Calculated properties

Al3In3N2As4 [P3m1, #156] was studied in N12, where its volume equals 21 Å³ per atom.
RuNb5CN5 [P3m1, #156] was studied in DFT (r2SCAN), where its density equals 8.245 g/cm³, its mean distance to the nearest neighbour equals 2.198 Å, its lattice constant a equals 2.974 Å, its lattice constant c equals 17.03 Å and its mean distance from the Ru site to its 6 nearest neighbours equals 2.266 Å.
Within DFT-PBEsol, Ti6NbMoC4 [R3m] is found to have a resistivity at 300 K of 52 μΩ cm.
Within EAM (force field), Ni2AlCo2 [C2/m, #12] (remark: without LO-TO splitting) is found to have a top optical phonon of 325 cm⁻¹.
Zr3Lu [P-6m2, #187] was studied in PET-OMat-S (machine-learned potential), where its energy of formation equals 0.0 eV per atom.
Within SevenNet-0 (machine-learned potential), Sc2TiAlO [P4/mmm] (remark: doubtful: it relaxed to a cell whose proportions differ from the given one's by over 8%) is found to have an energy of formation of -1.5 eV per atom.
Within DFT-PBEsol, ZnCd2Mg2Te5 [R3m, #160] ([0001], [1-100] shear strain component = +2.25%) is found to have a calculated smallest direct gap of 1.030 eV.
Within SevenNet-l3i5 (machine-learned potential), Al4NiLaGe2 [R-3m, #166] is found to have an energy of formation of -0.5 eV per atom.
K2NaLiTeSe [I212121] was studied in DFT (r2SCAN) (remark: without LO-TO splitting), where its top optical phonon equals 290 cm⁻¹.
Within DFT (r2SCAN), NbAg3Se2Te2 [Cmm2, #35] (remark: without LO-TO splitting) is found to have a top optical phonon of 285 cm⁻¹.
Within PET-OMAD-S (machine-learned potential), Cd4MgS4Se [R3m] (+2.4% biaxial strain in the (11-20) plane) is found to have an energy relative to the unstrained cell of 7.638 meV/atom and a mean in-plane stress, positive in tension of 2.045 GPa.
AlB4N5 [R3m, #160] ((0001) biaxial strain, ε = -1%) was studied in PET-OMat-S+D3(BJ) (machine-learned potential), where its mean lattice thermal conductivity at 300 K equals 216.5 W/(m K), its lattice thermal conductivity across the c axis at 300 K equals 283.3 W/(m K) and its mean lattice thermal conductivity at 300 K with a single isotope of each element equals 264.4 W/(m K).